First-principles data

When Ge$_{3}$SiO$_{8}$ (C2/m, #12) is calculated with DFT-PBEsol, the lattice parameter a is 8.716 Å, the b lattice parameter is 5.676 Å and the cell parameter along the c axis is 4.373 Å.
When HfSnS$_{2}$Se$_{2}$ (P2/m, #10) is calculated with MACE-MPA-0+D3(BJ) (machine-learned potential), the lowest optical-branch frequency at the BZ center (negative for an imaginary mode) is 55.92 cm^-1.
We ran DFT-PBE on a (110) slab of Ru$_{2}$ZnSi (P4/mmm, #123) (4.1 Å film) (remark: doubtful: it includes the strain energy of another functional's geometry) and found that its surface energy is 1.97 J/m^2.
We ran rev-vdW-DF2 on an atomically thin sheet of ZrSnS$_{2}$Se$_{2}$ (Pm, #6) (2 layers) and found that its DOS within ~0.2 eV of E$_{F}$ is 0.178 states/eV per atom.
We ran MACE-MPA-0 (machine-learned potential) on a (11$\bar{2}$0) slab of ThPb (R$\bar{3}$m, #166) (7.0 Å film) and found that its surface energy is 0.84 J/m^2.
We ran PBE+D3 on a neutral Ga vacancy (site 3 of 8) in Ga8Se7S (P1) (32-atom cell) (remark: doubtful) and found that its computed width of the largest electronic gap close to E$_{F}$ is 0.908 eV.
When SnZnTe$_{2}$ (Pm, #6) is calculated with DFT-PBE, the lattice parameter a is 4.707 Å, the b lattice parameter is 4.398 Å, the cell parameter along the c axis is 6.622 Å and the conventional unit cell angle β is 98.74 deg.
When Br replacing Te (site 2 of 3) in Ga$_{4}$Te$_{3}$Se (P3m1, #156) (1 in 12) is calculated with vdW-DF-cx (remark: doubtful: it includes the strain energy of another functional's geometry), the substitution energy E$_{sub}$ is -0.11 eV.
When the neutral Mo self-interstitial in WMoSSe$_{3}$ (P3m1, #156) (24-atom cell, from the pure elements) is calculated with PET-OMat-S (machine-learned potential) (remark: doubtful: it includes the strain energy of another functional's geometry), the formation enthalpy is 2.27 eV.
When NaGa4 (I4/mmm) is calculated with rev-vdW-DF2 (remark: doubtful: it includes the strain energy of another functional's geometry), the ΔE$_{f}$ is -0.14 eV atom⁻¹.
When a (010) slab of HZO (Pc, #7) (10.0 Å film) is calculated with MACE-MPA-0 (machine-learned potential), the surface energy is 1.50 J/m^2.
We ran DFT-PBEsol on a neutral vacancy on the Si sublattice (next to 6 Co, 1 Ni and 6 Si) in Co$_{3}$NiSi$_{4}$ (R3, #146) (32-atom cell, from the pure elements) and found that its formation enthalpy is 1.78 eV.